DFT results

When Ru5Rh3 [Im-3m, #229] is calculated with SevenNet-l3i5 (machine-learned potential), the formation energy per atom is 0.2 eV/atom.

We ran GGA-PBEsol on Hf2GeTiO8 [P-42m, #111] and found that its formation energy per atom is -3.1 eV/atom.